DFT results

| Compound | Space group | Functional | Result | expt. |
|---|---|---|---|---|
| monoclinic intermetallic MnFe4Co3 | Pm | DFT (PBEsol) | unit cell dimension a 4.861 angstrom; cell parameter along the b axis 3.974 angstrom; lattice constant c 4.872 angstrom; mass per unit volume 8.520 g/cm³; avg. NN distance r_NN 2.424 angstrom; conventional unit cell angle β 109.5 degrees | - |
| cubic Ag2O | Pn-3m | DFT (PBE) | unit cell dimension a 4.810 angstrom; mass per unit volume 6.914 g/cm³; avg. NN distance r_NN 2.083 angstrom; d_min(O–first shell) 2.083 angstrom; distance from O to its farthest first-shell neighbor 2.083 angstrom | a = 4.73 Å (cuprite type), density 7.14 g/cm³ (298 K) |